crystal & symmetry & system & method & remark & result & experimental value \\
\hline
Fe3Al2B2 & P2/m & (001) surface, ending in Al over Fe & r2SCAN & - & direction-averaged surface stress (tensile positive) 1.0 N/m & - \\
trigonal Ba$_{2}$P & P$\bar{3}$m1, no. 164 & - & r2SCAN+rVV10 & - & closest Ba–P contact distance 3.17 angstrom & - \\
BaYCuSe3 & Cmcm & interstitial H, in the growth that favours it most & r2SCAN+rVV10 with HSE06 band edges & further charges may be stable & ΔE$_{f}$(q = +1) with the Fermi energy at the VBM 1.00 eV; ΔE$_{f}$(q = 0) with the Fermi energy at the VBM 2.21 eV; ΔE$_{f}$(q = -1) with the Fermi energy at the VBM 3.42 eV & - \\
thortveitite-type Mn$_{2}$V$_{2}$O$_{7}$ & - & (110) slab, terminated by O over O and Mn, from the bulk band edges & HSE06 & - & VBM depth below vacuum 6.69 eV & Mn2V2O7 (phase not stated): ionisation energy = 5.5 eV (film, n-type, undoped, UPS) \\